compound & space group & method & shear modulus [GPa] & modulus of elasticity [GPa] \\
\hline
Mg4VO5 & P63/mmc & r2SCAN+U & 129 & 310 \\